Simulation summary

O-covered Mo(110) (0.50 ML, threefold sites, 2×1), intact adsorbed EtOH, adsorbate coverage of 0.89 per nm² | r2SCAN on r2SCAN+rVV10 geometries | work function with the adsorbate: 4.07 eV
clean RuAl(110) slab, intact adsorbed C2H4, adsorbate coverage of 1.00 per nm² | r2SCAN on r2SCAN+rVV10 geometries | work function with the adsorbate: 4.40 eV
H-covered Ru(0001) (θ = 1 ML, fcc sites), intact adsorbed RuO4, adsorbate coverage of 0.99 per nm² | r2SCAN on r2SCAN+rVV10 geometries (remark: at best metastable, as a reacted form is lower) | work function with the adsorbate: 5.90 eV
Ir(111), with a quarter layer of O in fcc hollows (2×2), reacted HF (split into F (on Ir) and H (on O)), coverage 0.98 per nm² | r2SCAN on r2SCAN+rVV10 geometries (remark: other products may be lower) | work function with the adsorbate: 5.95 eV
adsorbate-free W (110) facet, intact adsorbed MeSH, adsorbate coverage of 0.88 per nm² | r2SCAN on r2SCAN+rVV10 geometries (remark: at best metastable, as a reacted form is lower) | work function with the adsorbate: 4.01 eV
(111) surface of TiN with a full oxygen overlayer where the next nitrogen layer would lie and hydrogen on every third oxygen atom, intact adsorbed HfF4, adsorbate coverage of 1.08 per nm² | r2SCAN on r2SCAN+rVV10 geometries (remark: an idealized termination) | work function with the adsorbate: 5.18 eV
clean NiSi(010) surface (indexed in Pnma with b as the shortest axis), reacted InMe3 (split into CH3In (on Ni and Si) and 2 × CH3 (on Si)), adsorbate coverage of 0.89 per nm² | r2SCAN on r2SCAN+rVV10 geometries (remark: the thin slab distorts; the surface is metastable, as it has a lower form; other products may be lower) | work function with the adsorbate: 4.25 eV
clean NiAl(110) slab, reacted SOCl2 (split into OS (on Al and Ni) and 2 × Cl (on Al and Ni)), adsorbate coverage of 1.08 per nm² | r2SCAN on r2SCAN+rVV10 geometries (remark: other products may be lower) | work function with the adsorbate: 5.08 eV
bare Rh(111), intact adsorbed aniline, coverage 1.01 per nm² | r2SCAN on r2SCAN+rVV10 geometries | work function with the adsorbate: 3.65 eV
adsorbate-free Cu (111) facet, reacted ZnCl2 (split into ClZn (on Cu) and Cl (on Cu)), adsorbate coverage of 1.14 per nm² | r2SCAN on r2SCAN+rVV10 geometries (remark: other products may be lower) | work function with the adsorbate: 5.90 eV
clean C54 TiSi2(001) surface, intact adsorbed BCl3, adsorbate coverage of 0.64 per nm² | r2SCAN on r2SCAN+rVV10 geometries (remark: the thin slab distorts; the surface is metastable, as it has a lower form) | work function with the adsorbate: 4.05 eV
adsorbate-free (111) surface of CoSi2 with Si/Co/Si as its top three atomic layers, intact adsorbed pyrrole, adsorbate coverage of 0.91 per nm² | r2SCAN on r2SCAN+rVV10 geometries | work function with the adsorbate: 4.16 eV